Calculated properties

BaGeO3(001)/SrBi2O4(100) junction by r²SCAN+rVV10 with HSE06 band edges -> valence offset (film less substrate) -1.24 eV, conduction offset (film less substrate) 0.729 eV
BaZrN2(001)/TiS2(0001) junction by r²SCAN+rVV10 with HSE06 band edges -> valence offset (film less substrate) -0.178 eV, conduction offset (film less substrate) 1.19 eV
Fm-3m KI(110) on P63/mmc WSe2(0001) by r²SCAN+rVV10 with HSE06 band edges -> valence offset (film less substrate) -0.917 eV, conduction offset (film less substrate) 2.38 eV
Fd-3m ZnAl2O4(100) on F-43m SiGe(110), fit 2 by r²SCAN+rVV10 with HSE06 band edges -> valence offset (film less substrate) -5.21 eV, conduction offset (film less substrate) -0.183 eV
SrHCl(001)/MoSe2(0001) junction by r²SCAN+rVV10 with HSE06 band edges -> valence offset (film less substrate) -1.55 eV, conduction offset (film less substrate) 2.09 eV
NaBr(100)/BaZrN2(001) junction by r²SCAN+rVV10 with HSE06 band edges -> valence offset (film less substrate) -2.38 eV, conduction offset (film less substrate) 0.978 eV
trigonal La2O3(0001)/Sc2Si2O7(010) junction by r²SCAN+rVV10 with HSE06 band edges -> valence offset (film less substrate) 0.637 eV, conduction offset (film less substrate) -0.476 eV
P4/nmm BaHfN2(001) on R-3m NaYS2(10-14) by r²SCAN+rVV10 with HSE06 band edges -> valence offset (film less substrate) 0.540 eV, conduction offset (film less substrate) -0.500 eV
InBO3(10-14)/LiTa3O8(110) junction by r²SCAN+rVV10 with HSE06 band edges -> valence offset (film less substrate) 1.02 eV, conduction offset (film less substrate) 0.874 eV
SrO2(001)/KYS2(0001) junction by r²SCAN+rVV10 with HSE06 band edges -> valence offset (film less substrate) -3.35 eV, conduction offset (film less substrate) -1.90 eV
TiNiSn(110)/CuInSe2(110) junction by r²SCAN+rVV10 with HSE06 band edges -> valence offset (film less substrate) 0.488 eV, conduction offset (film less substrate) 0.341 eV
BP(110)/PtS(101) junction by r²SCAN+rVV10 with HSE06 band edges -> valence offset (film less substrate) -0.188 eV, conduction offset (film less substrate) 0.196 eV